[HSE06] MgCdSSe (space group Cm), neutral Se vacancy (next to 3 Cd and 1 Mg), 36-atom cell, from the pure elements (remark: doubtful: it includes the strain energy of another functional's geometry): formation energy E_f = 3.10 eV
[PET-OMat-S (machine-learned potential)] SiGe (space group P2_1/m), neutral Si vacancy (next to 2 Ge and 2 Si), 48-atom host supercell, Ge-rich regime: formation energy E_f = 2.23 eV
[GGA-PBEsol] Ta2Ru5Co (space group P4/mmm): elastic stiffness constant C33 = 401.8 GPa, elastic stiffness constant C44 = 188.9 GPa, ν_VRH = 0.304
[rVV10] Hf2Pt2Se5Te3 (space group Pm), neutral Pt vacancy (next to 3 Se and 3 Te), supercell size: 24 atoms, reference: pure elements: formation energy E_f = 1.94 eV